DFT results

Compound & Space group & Case & Method & Remark & Result \\
\hline
hydrogen-terminated silicon (100)-(2×1) with one hydrogen atom at each end of every dimer & - & band of the C-C stretch of CH3 bonded to C (mixed with the rock of CH3 bonded to N; rock of CH3 bonded to C; one mode per cell) at the reacting site after the step Si-H* + Hf(NEtMe)4 → Si-NEtMe* + HfH(NEtMe)3, slab model with a cell area of 1.2 nm² & rev-vdW-DF2 & not checked against measurements; the product may have lower forms & infrared intensity I⊥ (per cell, field perpendicular to the surface plane) 13 km/mol \\
CsCl-type NiAl & - & single-crystalline, (110) top surface, I ∥ [001], specularity parameter p = 0 at all surfaces & r2SCAN + a Boltzmann size-effect model & not checked against measurements; its bulk resistivity comes from a calculation that missed its lab check & film resistivity ρ at t = 5 nm, T = 295 K 11.8 μΩ cm; film resistivity ρ at t = 10 nm, T = 295 K 9.08 μΩ cm; film resistivity ρ at t = 20 nm, T = 295 K 7.41 μΩ cm \\
Si dangling bond (backed by one Ge, one O and one Si) with P in place of the Si near the interface of HfO2/SiO2 on Si0.5Ge0.5(001) strained to Si & - & depth 0.6 Å in Si0.5Ge0.5 from interface 1, upper Si0.5Ge0.5(001)/SiO2 interface & DFT-HSE06 & one site in one model; not checked against measurements & passivation reaction energy (negative if exothermic) exchanging atoms with black P and Si (Fermi level at mid-gap of Si0.5Ge0.5) -0.30 eV \\
SiO2(101) (α-cristobalite) with 4.9 F nm⁻² & - & ligand transfer F* + SOCl2 → Cl* + SOFCl, which hands Cl to a top Si atom (originally bonded to 3 O and 1 F), in-plane supercell area: 1.63 nm2 & rev-vdW-DF2//r2SCAN+rVV10 & r2SCAN+rVV10 missed its lab check on barriers & forward activation barrier starting from the adsorbed reactant 2.24 eV; relative energy of the transition state, with the separated reactants as zero 1.95 eV; activation energy of the reverse reaction, measured from the adsorbed products 1.61 eV; highest overall barrier between any state and a later state, with the desorption step counted 2.24 eV \\
(001)-oriented SrRuO3/P4mm-PbTiO3/SrRuO3 heterostructure with SrO-terminated electrodes under short-circuit boundary conditions & - & 17 cation planes thick, ending in TiO2, cubic perovskite SrRuO3 strained to fit the film, abrupt single-domain model, with Zr in place of all the outermost cations at its top interface, polarized away from the top interface, at the interface that the polarization points toward & r2SCAN+rVV10 & not checked against measurements & distance between the film's outermost cation plane and the first electrode plane 1.94 Å; out-of-plane buckling of the electrode's atomic layer adjacent to the film 0.28 Å; area-normalized Bader charge of the adjacent half-electrode -0.05 e/nm²; average Bader charge per O atom in the film's outermost O layer -1.29 e; signed distance from the film's outermost cation plane to its outermost oxygen atom (outward positive) -0.19 Å \\
one additional F atom incorporated in an amorphous MoN matrix & - & in one cell, at the highest saddle of the easiest endless path, with nearby atoms Mo 2.07, Mo 2.13, N 2.26, N 2.30, N 2.35, Mo 2.40, Mo 2.56 Å away, without zero-point energy & RPBE on rescaled r2SCAN geometries & not checked against measurements; a most stable site has a host atom moved to another place, and a lower one may have been missed; for H in metallic glasses such barriers are mostly above the measured ones; a learned potential made the glass & diffusion activation energy ED 2.12 eV \\
inward diffusion of O at the Si-terminated TaSi2(10-12) surface & - & 1.0 O atoms/nm², from its most stable site up to 2.15 Å deep to that 2.15 to 4.3 Å deep & r2SCAN+rVV10 + harmonic transition-state theory on rescaled rev-vdW-DF2 geometries and vibrations & not checked against measurements & rate constant at 200 °C expressed as log₁₀(k/s⁻¹) 4.2; rate constant at 300 °C expressed as log₁₀(k/s⁻¹) 5.7; rate constant at 400 °C expressed as log₁₀(k/s⁻¹) 6.8 \\
gas-phase dissociative electron attachment e⁻ + HfF4(NCMe) → HfF3(NCMe)⁻ + F & - & NCMe: acetonitrile & r2SCAN-D4//ωB97X-D3(BJ) & not checked against measurements & thermochemical threshold at 0 K 5.29 eV \\
a-Si3N4 slab terminated by NH2 (4.3 nm⁻²) and NH (4.3 nm⁻²) & - & reaction [C2H3O2]* + Ru(acac)3 → acac* + [C2H3O2]Ru(acac)2 (Ru(acac)3 = tris(acetylacetonato)ruthenium) at a full inhibitor layer of acetic acid (bound by AcOH + NH2* → C2H3O2* + NH3; 4.3 per nm²), less one molecule per cell,, 1.16 nm² slab cell, gas phase at 10 Pa & transition-state theory on r2SCAN+rVV10 & not checked against measurements; its edge-sharing tetrahedra may be unusually reactive; one patch of a glass that a learned potential made; the slab has a lower form; with estimated vibrations & log10 of the net rate per site in s⁻¹ at 150 °C, ignoring competing reactions -32.3; log10 of the net rate per site in s⁻¹ at 250 °C, ignoring competing reactions -26.9; log10 of the net rate per site in s⁻¹ at 350 °C, ignoring competing reactions -23.1 \\
the reaction Rh(cod)(Cp)* → Rh(cyclo[CH2CH2CHCHCH2CHCHCH])(Cp)* + H* on Rh(111) precovered with 1.3 (Cp) per nm² & - & 1.57 nm² cell, cod: 1,5-cyclooctadiene & harmonic transition-state theory on rev-vdW-DF2 & this method missed its lab check on clean surfaces' barriers; any barrier to entering the layer is left out; may be too fast, as any rise to the separated fragments isn't counted & log10(reaction probability per collision from the gas) at 300 °C, site blocking by the layer ignored -0.1 \\
Al2SiO5 (amorphous) & - & reaction Si-O + HF → Si-F + H-O of one molecule with one Si-O bond, at one 1.58 Å bond picked for a low transition state, with the attacked Si bonded to 4 O, and the leaving O to 1 Si and 1 Al at an angle of 142° to the bond, with the molecule beside it, before it reacts & r2SCAN+rVV10 & a learned potential made the glass & Si···O separation of the attacked centre and the leaving atom 1.57 Å; d(Si–F) between the attacked atom and the F from the molecule 3.89 Å; distance between the attacking molecule's fluorine and the transferring hydrogen 0.99 Å; internuclear distance r from the migrating H to the leaving-group O 2.59 Å \\
Pt2Al & Pmma & r2SCAN structure, axes b < c < a & DFT-HSE06 & - & ρ₀λ product along a (constant mean free path approximation) 48.4 ×10⁻¹⁶ Ω m²; ρ₀λ product along b (constant mean free path approximation) 45.2 ×10⁻¹⁶ Ω m²; ρ₀λ product along c (constant mean free path approximation) 75.3 ×10⁻¹⁶ Ω m²; resistivity times electron mean free path (same λ for all states, from the directional mean of the conductivity) 53.5 ×10⁻¹⁶ Ω m² \\